- Tl2GeI2Cl2 [I4/mmm]: r²SCAN+rVV10 mean Bader effective charge QB of Tl 0.69 e, mean Bader effective charge QB of Ge 1.04 e, mean Bader effective charge QB of I -0.54 e, mean Bader effective charge QB of Cl -0.67 e
- EuVO4 [I41/a], 151Eu Mössbauer spectrum: r2SCAN isomeric shift of Eu referred to EuF₃ 1.4 mm/s